Calculated properties

Ta5W3 in P4/mmm, #123 by DFT-r2SCAN => net magnetic moment μ 0.0 Bohr magnetons per atom
pyrite-type platinum dibismuthide in Pa-3, #205, (100) facet by DFT-r2SCAN => surface energy γ 0.6 J m-2